Simulation summary

With B3LYP-D4/C-PCM, we obtain for the intermediate in the aqueous cleavage of the Ge-O bond of Ge(OH)3-OSiH3 (a cluster model of SiGe's oxide) by OH⁻ (no further explicit waters, etchant at 1 mol/L, associative path; at this point: adduct) a Ge-O distance (bond to the leaving group) of 1.909 Å.
Calculations on the first transition state in the aqueous cleavage of the Ge-O bond of Ge(GeH3)(OH)2-OGeH3 (a cluster model of germanium's native oxide) by acid hydrolysis with H3O⁺ (3 further explicit waters, etchant at 1 mol/L, associative path; at this point: Ge-O forms and H transfer) with B3LYP-D4/C-PCM yield a Ge-O distance (bond to the leaving group) of 1.846 Å, a magnitude of the imaginary frequency of 470 cm-1, a Ge-O distance (forming bond) of 2.774 Å and an angle between the forming bond and the bond to the leaving group of 164 degrees.
Calculations on the first transition state in the aqueous cleavage of the Ge-O bond of Ge(OH)3-OGe(OH)3 (a cluster model of GeO2) by H3PO4 (6 further explicit waters, etchant at 1 mol/L, associative path; at this point: Ge-O forms) with B3LYP-D4/C-PCM yield a Ge-O distance (bond to the leaving group) of 1.777 Å, a magnitude of the imaginary frequency of 103 cm-1, a Ge-O distance (forming bond) of 2.430 Å and an angle between the forming bond and the bond to the leaving group of 82 degrees.
With B3LYP-D4/C-PCM, we obtain for the intermediate in the aqueous cleavage of the Ge-O bond of Ge(OH)3-OSiH3 (a cluster model of SiGe's oxide) by acid hydrolysis with H3O⁺ (no further explicit waters, etchant at 1 mol/L, associative path; at this point: adduct) a Ge-O distance (bond to the leaving group) of 2.040 Å.